When Cl substituting for Os in an off-center position in osmium monosilicide (OsSi) in Pm-3m is calculated with r2SCAN meta-GGA (remark: not checked against measurements), the ΔEf relative to the most stable Cl site (Os-rich limit set by E_f = 0 for a native defect) is 1.52 eV, the ΔEf relative to the most stable Cl site (Si-rich limit set by E_f = 0 for a native defect) is 0.00 eV and the formation energy above that of the most favorable Cl site, for chemical potentials at the middle of their allowed range is 0.00 eV.
We ran DFT (PBEsol) on Cl substituting for Al in an off-center position in Al1 Sc1 in Pm-3m (remark: not checked against measurements) and found that its ΔEf relative to the most stable Cl site (Sc-rich limit set by E_f = 0 for a native defect) is 0.00 eV, its ΔEf relative to the most stable Cl site (Al-rich limit set by E_f = 0 for a native defect) is 0.03 eV and its formation energy above that of the most favorable Cl site, for chemical potentials at the middle of their allowed range is 0.00 eV.
We ran r2SCAN meta-GGA on Cl substituting for Al in an off-center position in copper dialuminide (CuAl2) in I4/mcm (remark: not checked against measurements) and found that its ΔEf relative to the most stable Cl site (Cu-rich limit set by E_f = 0 for a native defect) is 0.00 eV, its ΔEf relative to the most stable Cl site (Al-rich limit set by E_f = 0 for a native defect) is 0.00 eV and its formation energy above that of the most favorable Cl site, for chemical potentials at the middle of their allowed range is 0.00 eV.
We ran r2SCAN meta-GGA on off-center Cl on Zr's site in Zr4Al3 in P6/mmm (the 2e Zr site) (remark: not checked against measurements) and found that its ΔEf relative to the most stable Cl site (Zr-rich limit set by E_f = 0 for a native defect) is 1.94 eV, its ΔEf relative to the most stable Cl site (Al-rich limit set by E_f = 0 for a native defect) is 0.00 eV and its formation energy above that of the most favorable Cl site, for chemical potentials at the middle of their allowed range is 0.38 eV.
When off-center Cl on W's site in W5Si3 in I4/mcm (the 16k W site) is calculated with r2SCAN meta-GGA (remark: not checked against measurements), the ΔEf relative to the most stable Cl site (W-rich limit set by E_f = 0 for a native defect) is 0.13 eV, the ΔEf relative to the most stable Cl site (Si-rich limit set by E_f = 0 for a native defect) is 0.00 eV and the formation energy above that of the most favorable Cl site, for chemical potentials at the middle of their allowed range is 0.00 eV.
We ran RPBE on Cl substituting for Si in an off-center position in lutetium monosilicide (LuSi) in Cmcm (remark: not checked against measurements) and found that its ΔEf relative to the most stable Cl site (Lu-rich limit set by E_f = 0 for a native defect) is 0.00 eV, its ΔEf relative to the most stable Cl site (Si-rich limit set by E_f = 0 for a native defect) is 0.92 eV and its formation energy above that of the most favorable Cl site, for chemical potentials at the middle of their allowed range is 0.00 eV.
We ran DFT (PBEsol) on an interstitial Cl atom (Cl_{i}) in Al1 Au1 in P2_1/m (β = 92°) (remark: not checked against measurements; a host atom left its site as it relaxed; may depend on the cell's size) and found that its ΔEf relative to the most stable Cl site (Au-rich limit set by E_f = 0 for a native defect) is 1.52 eV, its ΔEf relative to the most stable Cl site (Al-rich limit set by E_f = 0 for a native defect) is 2.47 eV and its formation energy above that of the most favorable Cl site, for chemical potentials at the middle of their allowed range is 2.00 eV.
We ran DFT (PBEsol) on Cl substituting for Ti in an off-center position in titanium trialuminide (Al3Ti) in I4/mmm (Strukturbericht D0_22) (remark: not checked against measurements) and found that its ΔEf relative to the most stable Cl site (Al-rich limit set by E_f = 0 for a native defect) is 0.00 eV, its ΔEf relative to the most stable Cl site (Ti-rich limit set by E_f = 0 for a native defect) is 2.08 eV and its formation energy above that of the most favorable Cl site, for chemical potentials at the middle of their allowed range is 0.83 eV.